First-principles data

Compound, Symmetry, System, Functional, Remark, Result
monoclinic HfO2, P21/c, Mg at the Hf position (Mg_Hf), r²SCAN with HSE06 band edges + a polaron self-interaction correction, a charge may not be stable; the host's gap may be too narrow; the carriers probably lie mostly on the host's atoms, transition level above valence band (-1/-2) 1.31 eV; transition level below conduction band (-1/-2) 4.37 eV
beta-Si3N4, P63/m, "C on Si's site next to interstitial H, in its lowest form at each charge", DD-r²SCAN, not checked against measurements, transition level above valence band (+1/-1) 3.40 eV; pressure coefficient of the transition level's height above the valence band (+1/-1) 0 meV/GPa; pressure coefficient of the transition level's depth below the conduction band (+1/-1) 14 meV/GPa
4H-SiC, -, "Mg at the C position (Mg_C), Wyckoff 2a site, 4-fold coordinated by Si, mean neighbour distance 1.89 Å", DFT-HSE06, the host's gap may be too narrow, transition level above valence band (+4/+3) 0.74 eV; transition level below conduction band (+4/+3) 2.40 eV; transition level above valence band (+3/+2) 1.23 eV; transition level below conduction band (+3/+2) 1.91 eV; transition level above valence band (+2/0) 1.83 eV; transition level below conduction band (+2/0) 1.30 eV